compound, space group, functional, remark, ΔEf [eV atom⁻¹]
MgPtPdSn, Pmmm, hybrid DFT (HSE06), doubtful: it includes the strain energy of another functional's geometry, -0.79